Q: What does PET-OMAD-S (machine-learned potential) give for NaCu$_{2}$PSeS$_{3}$ (Cm)?
A: The E$_{form}$ is -0.46 eV per atom.

Q: What does vdW-DF-cx give for AgCu$_{5}$Sn$_{2}$ intermetallic (Amm2) (remark: doubtful: it includes the strain energy of another functional's geometry)?
A: The E$_{form}$ is 0.05 eV per atom.

Q: What does PBEsol+D3(BJ) give for BaAgAl$_{6}$ intermetallic (P4/mmm) (remark: doubtful: it includes the strain energy of another functional's geometry)?
A: The E$_{form}$ is -0.14 eV per atom.

Q: What does LDA give for BeAu$_{2}$GeO$_{4}$ (I$\bar{4}$) (remark: doubtful: it includes the strain energy of another functional's geometry)?
A: The E$_{form}$ is -1.18 eV per atom.

Task: estimate the r2SCAN+rVV10 result for francium cesium lead fluoride (FrCsPb$_{2}$F$_{6}$) (Fm$\bar{3}$m).
Answer: E$_{form}$ -2.72 eV per atom

Task: estimate the r2SCAN result for MgYSn$_{2}$ intermetallic (P4/mmm).
Answer: E$_{form}$ -0.52 eV per atom

Task: estimate the vdW-DF result for Mo2IrNi (Pmmm).
Answer: E$_{form}$ -0.15 eV per atom

Q: What does MACE-MPA-0 (machine-learned potential) give for tetragonal Bi₄Sr₄Rb₃K (I4mm)?
A: The E$_{form}$ is -0.66 eV per atom.

Task: estimate the PET-OMat-S (machine-learned potential) result for ScHfAl intermetallic (P4/nmm).
Answer: E$_{form}$ -0.19 eV per atom

Task: estimate the HSE06 result for Co$_{2}$In$_{3}$ intermetallic (P$\bar{3}$m1) (remark: doubtful).
Answer: E$_{form}$ 0.00 eV per atom

Task: estimate the r2SCAN result for titanium hafnium carbide (Ti$_{2}$Hf$_{5}$C$_{7}$) (R3m).
Answer: E$_{form}$ -0.51 eV per atom

Q: What does TM give for Mn2FeOsSi8 (I4/mmm)?
A: The E$_{form}$ is -0.43 eV per atom.